Simulation summary

| crystal | system | theory | remark | infrared intensity (per cell, field normal to the surface) [km/mol] |
|---|---|---|---|---|
| hydroxylated α-cristobalite SiO2(101) (single silanols, 4.9 OH/nm²) | band of the Hf-O stretch of OH bonded to Hf (one mode per cell) at the reacting site before the step Hf-O-H* + Zr(NMe2)4 → Hf-O-Zr(NMe2)3* + HNMe2 (earlier: HfCl4 binds at O-H and loses Cl as HCl, then H2O replaces the grafted group's Cl with OH, releasing HCl (three times)), 1.6 nm² cell | rev-vdW-DF2 | not checked against measurements; less sure, as it couples to atoms that were held | 96 |